Crystal; Symmetry; Case; Method; Remark; Hole mass (harmonic mean over directions) [m_e]
CdGeO₃; R3̄c; in the ZnGeO₃ lattice; r²SCAN; -; 1.642
Zn4AtI7; Cm; -; HSE12; doubtful; 0.686
HgMg₃S₄; R3m; -; AM05; -; 0.466
ThRhAs; F4̄3m; in the ThRhSb lattice; TASK; -; 0.166
demicheleite-(Br) (BiSBr); Pnma; +3.6% (010) biaxial strain; GLLB-SC; -; 1.188
W₂SnS₅Te; Cm; -; r²SCAN+D3(BJ); -; 0.526
WTeO₆; P6/mmm; -; r²SCAN; doubtful; 1.607
Sr₃PbO₄; Pm3̄m; -; AM05+U; -; 0.170
La₂AlLuO₆; Pm; +1% [001] uniaxial strain; r²SCAN; doubtful; 3.176
BaCaSn₂O₆; Amm2; -; PBEsol; doubtful; 1.362
Bi₄Zr₃O₁₂; I4/mmm; -; r²SCAN+D3(BJ); -; 1.614
Ge₂O₃; Pnma; -; rev-vdW-DF2; -; 1.762